Simulation summary

With transition-state theory on r²SCAN+rVV10, we obtain for the reaction C4H12NSi* → CH3* + C3H9NSi* at a full inhibitor layer of bis(dimethylamino)dimethylsilane (bound by SiMe2(NMe2)2 → SiC4H12N* + C2H6N*; 1.1 per nm²) on clean TiN(100) surface (1.78 nm² cell) (remark: this method missed its lab check on layers' densities and losses; the products may lie far above their lowest places; with estimated vibrations) a log10 of the reverse rate constant in s⁻¹ at 250 °C of 10.4.